Calculated properties

[r²SCAN] tetragonal Cu3LaSi (P4mm, no. 99): volume per atom = 17 Å^3/atom
[HSE06] tetragonal CdSe2Sn (P4/mmm, no. 123): lowest q = 0 optical phonon frequency ν_opt (minus sign if imaginary) = 25.79 cm-1
[HSE06+BSE] CaF2 (Fm-3m), -2% uniaxial strain along [110]: EB of the lowest-lying direct exciton = 1.307 eV, optical gap (lowest bright exciton) = 8.399 eV, n(589 nm) with excitonic effects = 1.574 [measured: unstrained CaF2 (Fm-3m): exciton binding energy = 1 eV (single crystal, from exciton peak to conduction band bottom, spectra accuracy about 0.6 eV, X-ray emission/quantum yield spectra), refractive index = 1.4 (approximate)]
[rSCAN] hexagonal B4TaV (P6/mmm, no. 191), 1 + 1 superlattice: electronic density of states near the Fermi level (within about 0.4 eV) = 0.381 states/eV per atom
[HSE06] In2Al5Sb4As3 (R3m): volume per atom = 28 Å^3/atom
[PET-OMAD-S (machine-learned potential)] BaCaH2N2 (I41md): highest Gamma-point phonon wavenumber of the calculated cell = 3240 cm-1
[HSE03] tetragonal AsGeOs2Y (I4mm, no. 107): K0 = 172 GPa
[HSE06] A15 AuV3 (remark: doubtful: it includes the strain energy of another functional's geometry): ΔEf = 0.0 eV/atom
[PBEsol+D3(BJ)] tetragonal Cl4Pb (I-42m, no. 121), at 6 GPa (remark: without LO-TO splitting): maximum zone-center phonon frequency (no LO-TO splitting) = 364 cm-1
[GGA-PBEsol] cubic In2Pt (Fm-3m, no. 225): highest Gamma-point phonon wavenumber of the calculated cell = 166.6 cm-1
[LDA] rhombohedral LiS2Y (R-3m, no. 166): volume per atom = 19 Å^3/atom
[HSE06] cubic As4HfRh4Ti3 (P-43m, no. 215): ΔEf = -1.2 eV/atom
[r2SCAN+rVV10] MgIr2Ga (P4/mmm), -1.5% biaxial strain in the (100) plane: electronic density of states near the Fermi level (within about 0.2 eV) = 0.241 states/eV per atom, ⟨vF⟩ = 9.814 10⁵ m/s, energy difference ΔE with respect to the unstrained lattice = 8.458 meV/atom, direction-averaged in-plane stress σip (positive for tension) = -6.676 GPa
[r²SCAN] rhombohedral CdHgSe7Zn5 (R3m, no. 160): lowest q = 0 optical phonon frequency ν_opt (minus sign if imaginary) = 19.22 cm-1
[GGA-PBEsol] orthorhombic Cu2S2SiTe (Imm2, no. 44): theoretical energy gap = 0.6 eV
[r²SCAN] tetragonal As4In2MgSn (I-42m, no. 121), at 2 GPa: lowest q = 0 optical phonon frequency ν_opt (minus sign if imaginary) = 56.38 cm-1
[r²SCAN] In3GaP2Sb2 (C2): lowest q = 0 optical phonon frequency ν_opt (minus sign if imaginary) = 54.49 cm-1
[GGA-PBEsol] CuSn4 (Ccce): electronic density of states near the Fermi level (within about 0.2 eV) = 0.430 states/eV per atom, Voigt–Reuss–Hill shear modulus = 17.63 GPa, VRH-averaged elastic modulus E = 48.27 GPa, Poisson's ratio (Voigt–Reuss–Hill average) = 0.369, longitudinal sound velocity vl (polycrystalline) = 3.331 km s⁻¹, speed of sound (shear waves, polycrystal) = 1.517 km s⁻¹
[GGA-PBEsol] monoclinic CdMgPbSnTe4 (P2/m, no. 10): ΔEf = -0.4 eV/atom
[GGA-PBEsol] monoclinic Br2CrH4O2 (C2/m, no. 12): magnetic moment per atom = 0.4 Bohr magnetons per atom
[PET-OMat-S (machine-learned potential)] orthorhombic Co3O5Sr2 (Immm, no. 71) (remark: doubtful: the cell is unstable against strain in DFT): K0 = 108 GPa
[LDA] tetragonal GeN4SnZn2 (I-4, no. 82): ΔEf = -0.4 eV/atom
[HSE06] trigonal Mo6Ta2Ti (P-31m, no. 162): ΔEf = -0.1 eV/atom
[r²SCAN] In2TeSe (P4mm): volume per atom = 28 Å^3/atom